Calculated properties

Measurements on Mg (P63/mmc) at ambient pressure find a shear modulus of 17.4 GPa (300 K), a Young's modulus of 44.7 GPa (isotropic) and a C13 of 21.7 GPa (single crystal, 298 K, adiabatic, ultrasonic pulse). Measurements on Mg (hcp, P63/mmc) at ambient pressure find a C11 of 60 GPa (single crystal). Measurements on Mg (hexagonal, P63/mmc) at ambient pressure find a C12 of 26.2 GPa (single crystal, 293 K, ultrasonic). We ran GGA-PBEsol on hcp Mg in P63/mmc (at 1 GPa) and found that its mean Fermi speed is 10.32 10⁵ m/s, its G<sub>H</sub> is 21.77 GPa, its Young's modulus (Voigt–Reuss–Hill average) is 55.69 GPa, its C11 is 72.96 GPa, its C12 is 31.41 GPa and its C13 is 23.11 GPa.
When cubic Zn<sub>3</sub>CdSe<sub>4</sub> in P-43m, No. 215 is calculated with GGA-PBEsol, the G<sub>H</sub> is 24.10 GPa, the Young's modulus (Voigt–Reuss–Hill average) is 63.96 GPa, the maximum zone-centre phonon frequency ω<sub>max</sub> of the modelled cell is 210.9 1/cm, the ΔH<sub>mix</sub> relative to ZnSe (F-43m) and CdSe (F-43m) is 12.28 meV per atom, the Poisson's ratio from the Hill-averaged bulk and shear moduli is 0.327 and the polycrystalline P-wave velocity is 4.148 km s⁻¹.